Simulation summary

[GGA-PBEsol] AgAl3 (space group P4/nmm), (110) surface, 4.1 Å film: calculated band gap E_g = 0.00 eV
[HISS] PuRh3 (space group Pm-3m), (111) surface, 4.5 Å film (remark: doubtful: it includes the strain energy of another functional's geometry): surface energy = 1.02 J/m^2
[GGA-PBEsol] SrHfSb2 (space group R-3m, no. 166): volume = 28.9 Å³ per atom
[HSE06 hybrid DFT] TaNbCrRu (space group P4mm, no. 99), (110) surface, 6.6-Å-thick slab: calculated band gap E_g = 0.00 eV
[r2SCAN meta-GGA] Sc3CoIn (space group P63/mmc, no. 194): density of states N(E) averaged over approximately E_F ± 0.2 eV = 0.883 states/eV per atom
[r²SCAN+SOC] RuNi2Cu2 (space group R-3m, no. 166), (10-11) surface, 4.4-Å-thick slab (remark: doubtful: it includes the strain energy of another functional's geometry): surface energy = 2.35 J/m^2
[HSE06 hybrid DFT] β-NaS (space group P63/mmc): average electron effective mass = 0.53 mₑ
[rVV10] Pt2BiSe3 (space group R-3m, no. 166): density of states N(E) averaged over approximately E_F ± 0.4 eV = 0.476 states/eV per atom
[PET-OMAD-S (machine-learned potential)] Au2In (space group Cmc21, no. 36): polycrystalline shear modulus in the Voigt-Reuss-Hill approximation = 22.91 GPa, polycrystalline Young's modulus (Hill) = 64.03 GPa, Voigt-Reuss-Hill Poisson ratio ν_VRH = 0.398, longitudinal acoustic velocity (polycrystalline average) = 3.018 km s⁻¹, aggregate shear-wave velocity V_S = 1.245 km s⁻¹, Debye temperature (elastic) = 157.1 K
[HSE06 hybrid DFT] Ni7Cu3 (space group C2/m), (100) surface, 12.3 Å film (remark: doubtful): work function φ = 4.13 eV
[r2SCAN meta-GGA] SrCa2Ag9 (space group C2/m), neutral Ca interstitial, 36-atom cell: maximum displacement of a host atom from its unrelaxed position = 1.434 Å
[r²SCANh] high-pressure δ-vanadium pentoxide, substitutional Hf on the vanadium site, 25% Hf doping (remark: doubtful): calculated widest DOS gap near the Fermi level E_F = 1.658 eV [experimental value: undoped V2O5 (Pmmn): band gap = 2.2 eV]